Simulation summary

orthorhombic Hf2Ta2C3N (space group Pmmm, #47)
functional: PET-OMAD-S (machine-learned potential)
bulk modulus: 266 GPa

trigonal Cs2NaIrCl6 (space group P-3m1, #164)
functional: PET-OMAD-S (machine-learned potential)
bulk modulus: 8 GPa

tetragonal Nb3WMo4 (space group P4/mmm, #123)
functional: GGA-PBEsol
bulk modulus: 248 GPa

tetragonal Mn2Co4In3Ga3 (space group I4/mmm, #139)
functional: GGA-PBEsol
bulk modulus: 138 GPa

MgHg2Te3 (space group P3m1)
functional: GAM
bulk modulus: 27 GPa

rhombohedral Ti2AgAl3 (space group R-3m, #166)
functional: EAM (force field)
remark: doubtful: it relaxed to a cell whose proportions differ from the given one's by over 8%
bulk modulus: 82 GPa

CaPbTe2 (space group P4/mmm)
functional: PET-MAD-S 1.6 (machine-learned potential)
bulk modulus: 41 GPa

orthorhombic ScIn2AlN4 (space group Cmmm, #65)
functional: GGA-PBEsol
bulk modulus: 203 GPa

cubic TaIrGe (space group F-43m, #216)
functional: PET-OMat-S (machine-learned potential)
bulk modulus: 203 GPa

hexagonal VNbC2 (space group P-6m2, #187)
functional: GGA-PBEsol
bulk modulus: 250 GPa

monoclinic RbNaCdO2 (space group C2/m, #12)
functional: GGA-PBEsol
bulk modulus: 37 GPa

Cr8MgGa (space group P-1)
functional: MACE-MPA-0 (machine-learned potential)
bulk modulus: 148 GPa

CdMgSn (space group P4/nmm)
functional: rVV10
bulk modulus: 41 GPa

hexagonal La3CuAl3Si2 (space group P-62m, #189)
functional: GGA-PBEsol
bulk modulus: 79 GPa

YRuGe3 (space group I4mm)
functional: PET-MAD-S 1.6 (machine-learned potential)
bulk modulus: 100 GPa

triclinic Lu5InWO12 (space group P1, #1)
functional: GGA-PBEsol
bulk modulus: 155 GPa